Simulation summary

1. bond scission of adsorbed CHNH₂ that gives CHNH* and H* on ruthenium (0001): rev-vdW-DF2 (remark: not checked against measurements) reaction energy (each species adsorbed separately) -0.46 eV
2. amorphous oxide with a metal composition of In:Ga:Zn = 2:2:1, O atom (bonded to 1 In, 1 Ga and 1 Zn; 1.74 Å from the defect) at interstitial H (charge -1; as a hydroxyl; nearest metals Zn at 2.5 Å, Ga at 2.5 Å, In at 2.8 Å, Zn at 2.8 Å and In at 3.0 Å): r²SCAN (remark: such values missed their lab check; a learned potential made the glass; metals trap two of the electrons, and in HSE06 such forms are almost never as stable as charge +1) quadrupole coupling C_Q of ¹⁷O -3.06 MHz, field-gradient asymmetry η 0.70
3. low-density non-crystalline InGaZnO₄ (mass density 5.24 g/cm³), In atom (bonded to 4 O; 3.17 Å from the defect) at interstitial H (charge -1; as H on metal; nearest metals In at 1.8 Å, Zn at 2.0 Å, Zn at 2.4 Å, Zn at 2.5 Å and In at 3.2 Å): LAK on r2SCAN geometries (remark: such values missed their lab check, which had only other elements; a learned potential made the glass; usually not the lowest form at this charge) quadrupole coupling C_Q of ¹¹⁵In 306 MHz
4. (benzene)(1,3-cyclohexadiene)ruthenium adsorbed on hydroxylated α-Al2O3(0001), with 15.3 bridging OH per nm², associative (non-dissociative) adsorption at 0.73 nm⁻²: r2SCAN+rVV10 net Bader charge on the adsorbate 0.00 e, vacuum level shift on adsorption 0.13 eV
5. HfO₂ in Pca2₁, #29, pair made of a N substitutional on O and a F substitutional on O, most stable geometry for each charge state: HSE (remark: not checked against measurements) relaxation volume (charge +1, Fermi level at the valence band top) 2.6 Å³, relaxation volume (charge +1, Fermi level at the conduction band bottom) 4.1 Å³
6. GaAs in F4̄3m, #216, Ca_Ga at the (111) extrinsic stacking fault, charge q = -1, vs. the same site in the bulk on the polar fault's lower-energy side: HSE06 on r2SCAN geometries (VASP) (remark: not checked against measurements; uncertain by about 0.005 eV from the potential step across the fault) site energy (1.2 Å from the fault's middle towards the anion face, in cubic stacking) -0.097 eV, site energy (2.0 Å from the fault's middle towards the cation face, in hexagonal stacking) -0.061 eV, site energy (5.3 Å from the fault's middle towards the cation face, in cubic stacking) -0.101 eV
7. CH₂CO* → CH₂* + CO* on Pt(111): harmonic transition-state theory on RPBE//rev-vdW-DF2 log10 of the forward rate constant in s⁻¹ (200 °C) 3.6, log10 of the forward rate constant in s⁻¹ (300 °C) 5.4, log10 of the forward rate constant in s⁻¹ (400 °C) 6.6, log10 of the backward rate constant in s⁻¹ (300 °C, per site at unit coverages) 1.8, log10 of the reaction probability per collision from the gas (300 °C) -3.1
8. gaseous SiCp⁻, singlet, rearranged, anion of: (cyclopentadienyl)silicon: ωB97X-D3(BJ) (remark: a ground state's spin is unsure) shortest Si-C distance 1.848 Å
9. amorphous oxide with a metal composition of In:Ga:Zn = 1:3:2, Zn atom (neighbours O at 1.97, 1.97, 2.01 and 2.10 Å; nearest metal Ga at 3.11 Å; 3.7 Å from the defect) at an O vacancy holding one H (charge 0; as H on metal; the missing O was bonded to 2 Ga and 1 Zn; nearest metals Zn at 1.4 Å, Ga at 1.9 Å, Ga at 2.3 Å, Zn at 3.1 Å and Zn at 3.7 Å): LAK on r2SCAN geometries (remark: a learned potential made the glass; this form is never the stable one in HSE06) net s spin on the atom (in its PAW sphere) 0.003 electrons, net p spin on the atom (in its PAW sphere) 0.004 electrons, net d spin on the atom (in its PAW sphere) 0.003 electrons
10. sinoite (Si₂N₂O), pair made of an O monovacancy and a C substitutional on N, in the q = -1 charge state: r²SCAN Bader charge of Si (one atom 1.0 Å from the defect's centre) 2.38 e, Bader charge of N (one atom 2.4 Å from the defect's centre) -2.30 e, Bader charge of N (one atom 2.5 Å from the defect's centre) -2.30 e, Bader charge of Si (one atom 2.5 Å from the defect's centre) 3.05 e, Bader charge of Si (one atom 2.6 Å from the defect's centre, the lower in value of 2 sorts there) 2.12 e, Bader charge of Si (one atom 2.6 Å from the defect's centre, the higher in value of 2 sorts there) 3.05 e
11. gas-phase reaction MoO2Br2 + SiH(NH2)3 → MoH(O)(OSi(NH2)3)Br2, second reactant: a molecular model of a hydride on nitride; surface modeled: silicon nitride: r2SCAN-D4//ωB97X-D3(BJ) (remark: not checked against measurements; the new group bends back onto the metal, which a surface may not allow) reaction enthalpy at 298 K -101.8 kJ/mol
12. amorphous SiO2 on amorphous InGaZnO4, O vacancy (charge 0; 1.3 Å into the amorphous InGaZnO4 from the interface; nearest its centre are Ga at 1.5 Å, In at 1.6 Å and O at 2.7 Å) in a stack: PBEsol on HSE06 geometries (remark: atoms' shifts narrowly missed their lab check; one small model of the interface; includes a wider rearrangement of the stack) initial-state O 1s binding-energy shift caused by the defect (one atom 3.0 Å from the defect's centre, the 2nd highest in value of 3 sorts there) -0.04 eV, initial-state O 1s binding-energy shift caused by the defect (one atom 3.0 Å from the defect's centre, the highest in value of 3 sorts there) 0.14 eV, initial-state O 1s binding-energy shift caused by the defect (one atom 3.1 Å from the defect's centre, the lower in value of 2 sorts there) -0.31 eV, initial-state O 1s binding-energy shift caused by the defect (one atom 3.1 Å from the defect's centre, the higher in value of 2 sorts there) -0.05 eV, initial-state Zn 2p binding-energy shift caused by the defect (one atom 3.3 Å from the defect's centre) -0.03 eV, initial-state In 3d binding-energy shift caused by the defect (one atom 3.3 Å from the defect's centre) 0.48 eV
13. the reaction Rh(EtCp)(CO)* → Rh(CO)* + (EtCp)* on Rh(111): optB88-vdW//rev-vdW-DF2 (remark: the same calculation in rev-vdW-DF2 missed its lab check; DFT didn't follow the whole path) activation barrier from the adsorbed reactant 0.65 eV
14. ordered ZrSb₀.₅P₀.₅ in P6₃/mmc, #194, at the r2SCAN equilibrium geometry: HSE06 + Boltzmann transport with a constant relaxation time (remark: the same calculation in r2SCAN missed its lab check on Hall coefficients for a constant mean free path) ordinary weak-field Hall coefficient at 295 K (negative if electron-like) (field along a) -11.7 ×10⁻¹⁰ m³/C, ordinary weak-field Hall coefficient at 295 K (negative if electron-like) (field along c) -7.32 ×10⁻¹⁰ m³/C, ordinary weak-field Hall coefficient at 295 K (negative if electron-like) (averaged over directions) -10.2 ×10⁻¹⁰ m³/C
15. C3≡Si• center with its central Si replaced by B near the polar-face 4H-SiC/SiO₂ interface, 0.8 Å into the 4H-SiC from its (0001) silicon-face interface with SiO₂ (interface 1): r²SCAN (remark: one site in one model; one charge is only metastable; the same calculation in HSE06 missed its lab check) transition level above valence band of 4H-SiC (0/-1) 2.77 eV, transition level above valence band of 4H-SiC (-1/-2) 3.39 eV
16. Cu2O(100) with 5.6 bridging OH per nm² (a model of copper's native oxide), tricarbonyl(trimethylenemethane)ruthenium adsorbed on a full inhibitor layer of butylphosphonic acid (bound by BuPO3H2 + OH* → PC4H10O3* + H2O; 5.6 per nm²), less one molecule per cell,, 1.43 nm² cell: rev-vdW-DF2//r2SCAN+rVV10 (remark: not checked against measurements; the reference layer relaxed to a lower form) molecular adsorption energy (negative if bound) -0.54 eV